Simulation summary

r2SCAN meta-GGA predicts that Cd₃PI₃ (space group Pm, No. 6) (remark: without LO-TO splitting) has a highest zone-center phonon of 338 cm⁻¹.

rev-vdW-DF2 predicts that BaAu2Te2 (space group P-3m1) has a formation energy of -0.67 eV per atom.